formula	case	functional	remark	E_bind (> 0 if bound) relative to interstitial F 5.2 Å into amorphous La2O3, EF at CBM (a-La2O3) [eV]
V_O + F near the interface of a-La2O3 on a-SiO2	6.1 Å from interface 1 on the amorphous La2O3 side	DFT-r2SCAN	one site in one model; includes a wider rearrangement of the stack; not checked against measurements	-1.26